According to PBEsol+SOC, TiFe2Rh [F-43m] has a net magnetic moment μ of 1.2 μB/atom.
At the r2SCAN meta-GGA level, Ru substituting for Ta in TaSi2 [P3112] (1 in 9) shows a substitution energy E_sub of 0.7 eV.
According to GGA-PBEsol, Va_{Y}^0 (next to 2 Pd and 6 Rh) in Y6Rh5Pd [Cmmm] (calculated in a cell of 36 atoms) has an electronic density of states near the Fermi level (within about 0.4 eV) of 0.496 states/eV per atom.
At the HSE06@PBE level, the (001) surface plane of monoclinic AlNbO4 [C2/m] (6.2 Å thick film) shows a calculated band gap of 5.7 eV.